First-principles data

| compound | functional | remark | result |
|---|---|---|---|
| Fm-3m PrN(100)/P63mc AlN(10-10) interface, fit 2 | r2SCAN+rVV10 with HSE06 band edges | 4f levels left out | valence band offset of PrN with respect to AlN 1.89 eV; conduction band offset of PrN with respect to AlN -3.34 eV |
| P63/mmc LiO(11-20)/F-43m CdSe(110) interface | r2SCAN+rVV10 with HSE06 band edges | - | valence band offset of LiO with respect to CdSe -1.08 eV; conduction band offset of LiO with respect to CdSe 1.89 eV |
| P-3m1 La2O2S(0001) on Cmce LaOS(110) | r2SCAN+rVV10 with HSE06 band edges | - | valence band offset of La2O2S with respect to LaOS -1.30 eV; conduction band offset of La2O2S with respect to LaOS 0.274 eV |
| P3221 SiO2(10-10)/4H SiC(11-20) interface | r2SCAN+rVV10 with HSE06 band edges | - | valence band offset of SiO2 with respect to SiC -2.97 eV; conduction band offset of SiO2 with respect to SiC 1.75 eV |
| F-43m CdTe(111)B/Fm-3m Li2O(111) interface | r2SCAN+rVV10 with HSE06 band edges | - | valence band offset of CdTe with respect to Li2O 0.644 eV; conduction band offset of CdTe with respect to Li2O -4.73 eV |
| Fm-3m K2O(111) on I41/a SrMoO4(001) | r2SCAN+rVV10 with HSE06 band edges | - | valence band offset of K2O with respect to SrMoO4 4.06 eV; conduction band offset of K2O with respect to SrMoO4 2.09 eV |
| P-31m CaSb2O6(11-20)/P63mc AlN(10-10) interface | r2SCAN+rVV10 with HSE06 band edges | - | valence band offset of CaSb2O6 with respect to AlN -1.43 eV; conduction band offset of CaSb2O6 with respect to AlN -2.27 eV |
| Fd-3m Lu2Ti2O7(100)/Fm-3m RbBr(100) interface | r2SCAN+rVV10 with HSE06 band edges | - | valence band offset of Lu2Ti2O7 with respect to RbBr 0.895 eV; conduction band offset of Lu2Ti2O7 with respect to RbBr -0.193 eV |
| I4/mcm Ba3SiO5(001)/P21/c La2SiO5(100) interface | r2SCAN+rVV10 with HSE06 band edges | - | valence band offset of Ba3SiO5 with respect to La2SiO5 1.95 eV; conduction band offset of Ba3SiO5 with respect to La2SiO5 0.642 eV |
| R-3m BaTiF6(10-10)/I41/a CaMoO4(001) interface | r2SCAN+rVV10 with HSE06 band edges | - | valence band offset of BaTiF6 with respect to CaMoO4 -2.30 eV; conduction band offset of BaTiF6 with respect to CaMoO4 -0.486 eV |
| I4/mmm Ca4P2O(101)/Pnma YCuS2(100) interface, fit 3 | r2SCAN+rVV10 with HSE06 band edges | - | valence band offset of Ca4P2O with respect to YCuS2 1.39 eV; conduction band offset of Ca4P2O with respect to YCuS2 0.770 eV |
| F-43m BeTe(110)/R-3c Cr2O3(01-12) interface | r2SCAN+rVV10 with HSE06 band edges | - | valence band offset of BeTe with respect to Cr2O3 2.65 eV; conduction band offset of BeTe with respect to Cr2O3 0.488 eV |
| P-6m2 GaSe(0001)/Cmc21 K2Se3(110) interface | r2SCAN+rVV10 with HSE06 band edges | - | valence band offset of GaSe with respect to K2Se3 -0.518 eV; conduction band offset of GaSe with respect to K2Se3 -0.221 eV |
| I41/a BaWO4(001)/Cmce Bi2TeO6(010) interface | r2SCAN+rVV10 with HSE06 band edges | - | valence band offset of BaWO4 with respect to Bi2TeO6 -0.936 eV; conduction band offset of BaWO4 with respect to Bi2TeO6 2.31 eV |
| R-3m AgScO2(01-12)/Pnma BaCl2(100) interface | r2SCAN+rVV10 with HSE06 band edges | - | valence band offset of AgScO2 with respect to BaCl2 1.94 eV; conduction band offset of AgScO2 with respect to BaCl2 -0.785 eV |
| P21/m TiS3(001) on P42/mnm MgF2(100) | r2SCAN+rVV10 with HSE06 band edges | - | valence band offset of TiS3 with respect to MgF2 5.86 eV; conduction band offset of TiS3 with respect to MgF2 -2.69 eV |